Y3Ag2AuCu3In3 in Imm2 / hybrid DFT (HSE06) / density of states within about 0.4 eV of the Fermi level 0.289 states/eV per atom / energy of mixing from YAgCuIn and YAuCuIn in the F-43m structure -0.263 meV/atom